At the PET-MAD-S 1.6 (machine-learned potential) level, ordered AlP0.6Sb0.4 [R3m] shows a shear modulus (VRH average) of 35.53 GPa, an E_Hill of 90.25 GPa, an elastic stiffness c11 of 114.5 GPa, an elastic stiffness c12 of 40.62 GPa, an elastic stiffness c13 of 35.36 GPa and an elastic stiffness c33 of 137.7 GPa.
According to PET-OMat-S (machine-learned potential), ZrVO4 [Pmc21] has a shear modulus (VRH average) of 21.68 GPa, an E_Hill of 58.34 GPa, a ν_VRH of 0.345, a longitudinal sound velocity v_l (polycrystalline) of 5.507 km s⁻¹, a polycrystalline shear wave velocity of 2.676 km s⁻¹ and a Debye characteristic temperature from elastic data of 336.4 K.
According to PET-OMAD-S (machine-learned potential), LiAg7 [Fm-3m] (on the lattice of LiPd7) has a shear modulus (VRH average) of 62.33 GPa, an E_Hill of 169.3 GPa, an elastic stiffness c11 of 244.1 GPa, an elastic stiffness c12 of 176.2 GPa, an elastic stiffness c44 of 93.55 GPa and a ν_VRH of 0.358.
According to GGA-PBE, BN [F-43m] has a shear modulus (VRH average) of 382.5 GPa, an E_Hill of 856.0 GPa, an elastic stiffness c11 of 782.2 GPa, an elastic stiffness c12 of 170.6 GPa and an elastic stiffness c44 of 444.2 GPa. When BN (F-43m) is measured, the shear modulus is 409 GPa (cubic), the Young's modulus is 900 GPa (cubic), the C11 is 820 GPa (cubic (c-BN)), the C12 is 190 GPa (cubic, 298 K) and the C44 is 480 GPa (cubic).
At the PET-OMat-S (machine-learned potential) level, Fe5CoSe6 [P-3m1] shows a shear modulus (VRH average) of 18.26 GPa, an E_Hill of 51.32 GPa, an elastic stiffness c11 of 118.0 GPa, an elastic stiffness c12 of 83.05 GPa, an elastic stiffness c13 of 76.06 GPa and an elastic stiffness c33 of 110.8 GPa.
At the MACE-MPA-0 (machine-learned potential) level, HfSi3C2Ge2 [Cm] shows a shear modulus (VRH average) of 42.74 GPa, an E_Hill of 113.0 GPa, a ν_VRH of 0.322, a longitudinal sound velocity v_l (polycrystalline) of 5.205 km s⁻¹, a polycrystalline shear wave velocity of 2.668 km s⁻¹ and a Debye characteristic temperature from elastic data of 361.3 K.
According to r²SCAN+D3(BJ), pyrochlore Lu2Zr2O7 has a shear modulus (VRH average) of 97.59 GPa, an E_Hill of 249.1 GPa, an elastic stiffness c11 of 336.1 GPa, an elastic stiffness c12 of 110.0 GPa and an elastic stiffness c44 of 88.46 GPa.
According to PET-OMAD-S (machine-learned potential), Ca4Li2PbBi [R-3m] has a shear modulus (VRH average) of 18.07 GPa, an E_Hill of 44.74 GPa, an elastic stiffness c11 of 57.58 GPa, an elastic stiffness c12 of 16.05 GPa, an elastic stiffness c13 of 11.22 GPa and an elastic stiffness c33 of 64.05 GPa.
At the r²SCAN level, B20 CoGe [P213] shows a shear modulus (VRH average) of 86.79 GPa, an E_Hill of 224.0 GPa, an elastic stiffness c11 of 276.5 GPa, an elastic stiffness c12 of 129.3 GPa, an elastic stiffness c44 of 96.86 GPa and a ν_VRH of 0.291.
At the GFN1-xTB (tight binding) level, Ga7PAs6 [R3] shows a shear modulus (VRH average) of 29.09 GPa, an E_Hill of 74.66 GPa, an elastic stiffness c11 of 100.6 GPa, an elastic stiffness c12 of 38.64 GPa, an elastic stiffness c13 of 33.42 GPa and an elastic stiffness c33 of 105.0 GPa.
According to MACE-MPA-0 (machine-learned potential), LiBiO3 [R-3c] has a shear modulus (VRH average) of 50.51 GPa, an E_Hill of 130.6 GPa, an elastic stiffness c11 of 180.3 GPa, an elastic stiffness c12 of 76.77 GPa, an elastic stiffness c13 of 70.52 GPa and an elastic stiffness c33 of 153.0 GPa.
At the MACE-MPA-0 (machine-learned potential) level, BaPbSn2O6 [P4/mmm] shows a shear modulus (VRH average) of 79.00 GPa, an E_Hill of 198.8 GPa, a ν_VRH of 0.258, a longitudinal sound velocity v_l (polycrystalline) of 5.554 km s⁻¹, a polycrystalline shear wave velocity of 3.171 km s⁻¹ and a Debye characteristic temperature from elastic data of 431.9 K.